- HfPtS₂Se₂ [P3̄m1], I replacing Se (I_Se), 1 in 8: r2SCAN+rVV10 a-axis length 3.669 Å, lattice parameter c 11.66 Å, avg. dopant–NN distance (3 neighbors) 2.730 Å, relative variation of the volume per atom 1.243 %
- CdHgTe2 [Fdd2]: HSE06 a-axis length 9.277 Å, lattice constant b 9.279 Å, lattice parameter c 13.14 Å, calculated density 6.670 g/cm³, average nearest-neighbor distance ⟨dNN⟩ 2.842 Å, average bond length from Te to its 4 closest atoms 2.843 Å
- Hf₃Nb₄C₂N₅ [P1], O replacing N (O_N) (site 3 of 5), 1 in 10: r2SCAN a-axis length 3.155 Å, lattice constant b 7.135 Å, lattice parameter c 7.878 Å, avg. dopant–NN distance (6 neighbors) 2.347 Å, relative variation of the volume per atom 0.328 %
- intermetallic Ni₃AuIn₂ [P6̄m2]: r2SCAN a-axis length 5.146 Å, lattice parameter c 4.328 Å
- SiO₂ [P2₁2₁2₁], Fe replacing Si (Fe_Si) (site 2 of 2), 1 in 8: PBEsol a-axis length 7.154 Å, lattice constant b 6.924 Å, lattice parameter c 7.236 Å, avg. dopant–NN distance (4 neighbors) 1.762 Å, relative variation of the volume per atom 0.917 %
- roquesite (CuInS₂), As replacing Cu (As_Cu), 1 in 8: r2SCAN a-axis length 5.527 Å, lattice parameter c 11.39 Å, avg. dopant–NN distance (4 neighbors) 2.601 Å, relative variation of the volume per atom 2.407 %
- Li5ReO6 [C2/m], Pb substituting for Li (site 1 of 3), 1 in 20: r2SCAN a-axis length 5.165 Å, lattice constant b 8.785 Å, lattice parameter c 5.118 Å, relative variation of the volume per atom 7.537 %
- Cs₂HgSnTe₄ (cesium mercury tin telluride) [I4̄2m], Au replacing Hg (Au_Hg), 1 in 4: r2SCAN a-axis length 9.202 Å, lattice parameter c 7.649 Å, avg. dopant–NN distance (4 neighbors) 2.799 Å, relative variation of the volume per atom -0.476 %
- hexagonal Mn₃Ge: r2SCAN a-axis length 5.456 Å, lattice parameter c 4.384 Å; vs observed: a = 5.347 Å (D0_19, composition Mn3.4Ge)
- SrCa₃O₄ (strontium calcium oxide) [Pm3̄m], Ag replacing Sr (Ag_Sr), 1 in 4: r2SCAN a-axis length 4.864 Å, avg. dopant–NN distance (6 neighbors) 2.409 Å, relative variation of the volume per atom -2.280 %
- intermetallic HfCo₅ [F4̄3m]: r2SCAN a-axis length 6.690 Å
- X1-Lu₂SiO₅, Se replacing O (Se_O) (site 2 of 5), 1 in 20: HSE06 a-axis length 9.511 Å, lattice constant b 6.527 Å, lattice parameter c 6.833 Å, mean separation between the doped site and its nearest neighbour (NN) 2.204 Å, relative variation of the volume per atom 5.694 %
- Pt4Cu2Al9 [P-1], Li substituting for Cu, 1 in 4: r2SCAN a-axis length 4.215 Å, lattice constant b 6.651 Å, lattice parameter c 8.828 Å, avg. dopant–NN distance (11 neighbors) 2.657 Å, relative variation of the volume per atom 0.591 %
- isokite (CaMgPO₄F): r2SCAN a-axis length 6.518 Å, lattice constant b 8.734 Å, lattice parameter c 6.917 Å
- Sr8RhAu2 [C2/m], Cu substituting for Au, 1 in 6: r2SCAN a-axis length 13.41 Å, lattice constant b 9.647 Å, lattice parameter c 7.355 Å, avg. dopant–NN distance (7 neighbors) 3.254 Å, relative variation of the volume per atom -0.148 %
- intermetallic PtAu₃ [R3̄m]: r2SCAN a-axis length 2.852 Å, lattice parameter c 28.77 Å, calculated density 19.32 g/cm³, average nearest-neighbor distance ⟨dNN⟩ 2.852 Å, closest atom–atom distance 2.852 Å
- intermetallic Zr₄RuPd [P4/mmm]: r2SCAN a-axis length 3.295 Å, lattice parameter c 10.78 Å
- Ta5WC6 [C2/m]: r2SCAN a-axis length 10.43 Å, lattice constant b 3.147 Å, lattice parameter c 8.871 Å, calculated density 14.62 g/cm³, average nearest-neighbor distance ⟨dNN⟩ 2.206 Å, lattice parameter β (conventional cell) 115.1 degrees
- LaNiBi [P63/mmc]: r2SCAN a-axis length 4.512 Å, lattice parameter c 17.05 Å
- Zr₅P₂Se₄ [C2/m], Hf replacing Zr (Hf_Zr) (site 1 of 3), 1 in 15: r2SCAN+D3(BJ) a-axis length 6.373 Å, lattice constant b 3.679 Å, lattice parameter c 19.47 Å, avg. dopant–NN distance (6 neighbors) 2.722 Å, relative variation of the volume per atom -0.211 %
- 2H-NbS2 [P63/mmc], Sc substituting for Nb, 25% Sc: r2SCAN+D3(BJ) a-axis length 3.404 Å, lattice parameter c 11.47 Å, avg. dopant–NN distance (6 neighbors) 2.473 Å, relative variation of the volume per atom 0.109 %
- CsTaP₂O₈ [C2/m], N replacing O (N_O) (site 2 of 3), 1 in 24: r2SCAN a-axis length 8.724 Å, lattice constant b 5.255 Å, lattice parameter c 8.946 Å, mean separation between the doped site and its nearest neighbour (NN) 1.587 Å, relative variation of the volume per atom 0.792 %
- intermetallic ScRu₄Sn₆ [I4̄2m]: r2SCAN a-axis length 6.817 Å, lattice parameter c 9.795 Å, calculated density 8.475 g/cm³, average nearest-neighbor distance ⟨dNN⟩ 2.636 Å, closest atom–atom distance 2.571 Å
- tetragonal VIr, Ni replacing Ir (Ni_Ir), 1 in 16: r2SCAN a-axis length 2.725 Å, lattice parameter c 3.644 Å, avg. dopant–NN distance (12 neighbors) 2.659 Å, relative variation of the volume per atom -0.793 %